DFT results

Within r2SCAN, orthorhombic YSc2Ru [Cmcm, #63] is found to have an Y 4d electron count per atom (filled states) of 2.1, an EF-referenced center of mass of the occupied Y 4d partial DOS of -1.62 eV, a Sc 3d electron count per atom (filled states) of 1.7, an EF-referenced center of mass of the occupied Sc 3d partial DOS of -1.62 eV, a Ru 4d electron count per atom (filled states) of 7.6 and an EF-referenced center of mass of the occupied Ru 4d partial DOS of -2.24 eV. Within r2SCAN, orthorhombic La3Gd5O12 [I212121, #24] is found to have a m*_DOS (electrons) of 0.49 m_0, a Nc at 300 K of 8.5e+18 cm⁻³, a CB1–CB2 separation within the CBM spin channel of 0.19 eV, an exchange splitting between the conduction band minima of the two spin channels of 0.04 eV, a hole effective mass of 5.0 m_0 and an effective hole mass for density of states calculations of 5.1 m_0. Within r2SCAN, CaZn2Al4 [Cmmm] is found to have an average volume of calcium atoms by Bader partitioning of 14.4 Å^3, an average volume of zinc atoms by Bader partitioning of 23.9 Å^3 and an average volume of aluminum atoms by Bader partitioning of 16.4 Å^3. Within r2SCAN+rVV10, triclinic ZnGa2Te3S [P1, #1] is found to have an electron effective mass of 0.23 m_0. Within r2SCAN, tetragonal Y2ScAlO [P4/mmm, #123] is found to have an electric field gradient (EFG) Vzz at aluminum nuclei of -0.85 ×10²¹ V/m², a ηQ(Al) of 0.00, an abs(CQ) for Al of 3.01 MHz, a highest ν_NQR(Al) of 0.902 MHz, an electric field gradient (EFG) Vzz at oxygen nuclei of -0.89 ×10²¹ V/m² and a ηQ(O) of 0.00. Within r2SCAN, monoclinic BaSr2OsO6(O2) [P2/m, #10] is found to have an electric field gradient (EFG) Vzz at barium nuclei of 6.77 ×10²¹ V/m², a ηQ(Ba) of 1, an abs(CQ) for Ba of 38.6 MHz, a highest ν_NQR(Ba) of 22.3 MHz, an electric field gradient (EFG) Vzz at strontium nuclei of 2.55 ×10²¹ V/m² and a ηQ(Sr) of 0.54. Within r2SCAN, cubic NaYB12 [Fm-3m, #225] is found to have a N(EF) of 0.042 per eV per atom. Within r2SCAN, cubic Ca3AgO4 [Pm-3m, #221] is found to have an imaginary part of the interband dielectric function at 0.5 eV of 10, an imaginary part of the interband dielectric function at 0.75 eV of 8.1, an imaginary part of the interband dielectric function at 1 eV of 3.2, an imaginary part of the interband dielectric function at 1.25 eV of 1.2, an imaginary part of the interband dielectric function at 1.5 eV of 0.60 and an imaginary part of the interband dielectric function at 2 eV of 0.26.